[PET-MAD-S 1.6 (machine-learned potential)] RbAgTe (space group P-6m2): E_f = -0.78 eV atom⁻¹
[rev-vdW-DF2] Pb2Sn2HgS5 (space group Cm): E_f = -0.55 eV atom⁻¹
[PBEsol] TaBiV2O10 (space group Amm2): E_f = -1.96 eV atom⁻¹
[LDA] Co4Pt5 (space group I4/mmm) (remark: doubtful: it includes the strain energy of another functional's geometry): E_f = -0.03 eV atom⁻¹
[PBEsol+D3(BJ)] AgInSTe (space group I212121): E_f = -0.26 eV atom⁻¹
[PBEsol] FrRb3Br4 (space group Cmmm): E_f = -1.84 eV atom⁻¹
[PBEsol] Mg5Zn (space group P-62m): E_f = 0.00 eV atom⁻¹
[r2SCAN] YPd5Ge (space group P4/mmm): E_f = -0.76 eV atom⁻¹
[PBEsol] RaGaO6I (space group P312): E_f = -1.54 eV atom⁻¹
[PBEsol] FeB2O4 (space group C2/c) (remark: not the ground state): E_f = -2.03 eV atom⁻¹
[rMS-RPBEl] KICl2 (space group C2/c): E_f = -1.10 eV atom⁻¹
[PET-OMAD-S (machine-learned potential)] ordered Cd0.25Zn0.75Se0.25Te0.75 (space group R3m): E_f = -0.44 eV atom⁻¹
[optB86b-vdW] ZrVSe4 (space group C2/m) (remark: doubtful: it includes the strain energy of another functional's geometry): E_f = -0.97 eV atom⁻¹
[HSE06] LaCuP (space group P63/mmc) (remark: doubtful: it includes the strain energy of another functional's geometry): E_f = -1.13 eV atom⁻¹
[PET-OMat-S (machine-learned potential)] TiMoPt6 (space group P4/mmm): E_f = -0.49 eV atom⁻¹
[PBEsol] TlGe2Sb (space group I-42d): E_f = 0.23 eV atom⁻¹
[LDA] Ti6Si2As (space group P-62m) (remark: doubtful: it includes the strain energy of another functional's geometry): E_f = -0.79 eV atom⁻¹
[PBEsol] KNbS3 (space group Amm2): E_f = -1.02 eV atom⁻¹
[rMS-RPBEl] LaCu4Zn2 (space group I4/mmm) (remark: doubtful: it includes the strain energy of another functional's geometry): E_f = -0.20 eV atom⁻¹
[r2SCAN+rVV10] SnBi4S7 (space group P-3m1): E_f = -0.49 eV atom⁻¹
[r2SCAN+D3(BJ)] V4C2As3P (space group Pm): E_f = -0.43 eV atom⁻¹
[BEEF-vdW] Nb3ZrS5Te3 (space group P3m1): E_f = -0.89 eV atom⁻¹
[HSE06] HfNb3C4 (space group Cmmm): E_f = -0.79 eV atom⁻¹
[HSE06] HfPtNi2 (space group P4/mmm): E_f = -0.78 eV atom⁻¹
[HSE06] Sr2NiCuSb2 (space group P-6m2): E_f = -0.78 eV atom⁻¹
[PET-OMAD-S (machine-learned potential)] GaAl4As2N3 (space group C2): E_f = -0.73 eV atom⁻¹
[r2SCAN+SOC] Hf2TiV3In2C2 (space group Fmmm): E_f = -0.42 eV atom⁻¹
[HSE06] BaMg4GeSi2 (space group P4/mmm): E_f = -0.38 eV atom⁻¹
[r2SCAN] Laves phase CsBi2 (space group Fd-3m): E_f = -0.35 eV atom⁻¹
[SevenNet-l3i5+D3(BJ) (machine-learned potential)] SrZn2F6 (space group C2/m): E_f = -2.89 eV atom⁻¹
[r2SCAN+D3(BJ)] SrMgZnGa2 (space group I-4m2) (remark: doubtful: it includes the strain energy of another functional's geometry): E_f = -0.39 eV atom⁻¹
[SevenNet-0 (machine-learned potential)] YCoSi (space group P4/nmm): E_f = -0.78 eV atom⁻¹